Simulation summary

orthorhombic NbP [Fdd2, No. 43], sulfur-on-phosphorus substitution (S_P), under +0.75% of biaxial strain in the (110) plane, 10% S / GGA-PBE / calculated HOMO-LUMO gap: 0.000 eV
hexagonal ordered W0.5Mo0.5STe [P-6m2, No. 187], neutral sulfur vacancy defect (Vac_S), 24-atom cell / HSEsol (remark: doubtful: the moment doesn't fit the electron count, so bands are partly filled on this k-mesh) / calculated HOMO-LUMO gap: 0.000 eV / net spin magnetization integrated over the cell: 1.5 Bohr magnetons / largest local spin magnetic moment μ_spin: 0.418 Bohr magnetons
trigonal ordered Hf0.5Zr0.5Se2 [P-3m1, No. 164], chlorine-on-selenium substitution (Cl_Se) (site 4 of 4), 1 in 24 / GGA-PBEsol / calculated HOMO-LUMO gap: 0.000 eV
trigonal ZnSnPAs [P3m1, No. 156] / GGA-PBEsol / calculated HOMO-LUMO gap: 0.000 eV / calculated widest gap in the density of states around E_F: 0.211 eV
PbSnSSe [R3m], neutral Se vacancy, 28-atom cell / GGA-PBEsol / calculated HOMO-LUMO gap: 0.000 eV
orthorhombic ordered In0.25Ga0.25Al0.5N [Pmm2, No. 25], neutral gallium vacancy defect (Vac_Ga), 32-atom cell / PBE+D3 (remark: doubtful) / calculated HOMO-LUMO gap: 0.391 eV
trigonal ordered Zr0.5Ti0.5SSe [P3m1, No. 156], neutral sulfur vacancy defect (Vac_S) (next to 3 Ti), under -3% of biaxial strain in the (0001) plane, 24-atom cell / DFT-LDA (remark: doubtful: the moment doesn't fit the electron count, so bands are partly filled on this k-mesh) / calculated HOMO-LUMO gap: 0.000 eV
monoclinic In4Ga3As7 [Cm, No. 8] / DFT-LDA / calculated HOMO-LUMO gap: 0.000 eV
Hf2Zr2S3Se5 [P3m1], Cl substituting for Se (site 5 of 5), 20% Cl / DFT-LDA / calculated HOMO-LUMO gap: 0.000 eV
monoclinic ordered ZnGe0.5Si0.5N2 [Pc, No. 7], neutral germanium antisite on the zinc site (Ge_Zn) (site 1 of 2), 32-atom cell / PBE0@PBE / calculated HOMO-LUMO gap: 2.542 eV
monoclinic ordered Ge0.4Si0.6 [Cm, No. 8], neutral silicon vacancy defect (Vac_Si) (next to 1 Ge and 3 Si), 30-atom cell / GGA-PBEsol / calculated HOMO-LUMO gap: 0.000 eV
trigonal SnSi5 [P3m1, No. 156], phosphorus-on-silicon substitution (P_Si) (site 2 of 5), 1 in 20 / PBE+SOC / calculated HOMO-LUMO gap: 0.000 eV
triclinic Ge11Si [P1, No. 1] / GFN1-xTB (tight binding) / calculated HOMO-LUMO gap: 0.017 eV
HfZrTi2O8 [Pm], neutral Ti vacancy (site 1 of 2), 24-atom cell / HSE06 hybrid DFT / calculated HOMO-LUMO gap: 1.985 eV / net spin magnetization integrated over the cell: 2 Bohr magnetons / largest local spin magnetic moment μ_spin: 0.902 Bohr magnetons
monoclinic MgTiTa2O8 [P2, No. 3], ruthenium-on-tantalum substitution (Ru_Ta) (6-fold site), 1 in 4 / HSE06 hybrid DFT / calculated HOMO-LUMO gap: 2.430 eV / net spin magnetization integrated over the cell: 3 Bohr magnetons / largest local spin magnetic moment μ_spin: 1.577 Bohr magnetons
orthorhombic AlSn7Te8 [Fmm2, No. 42], close pair / GGA-PBEsol / calculated HOMO-LUMO gap: 0.000 eV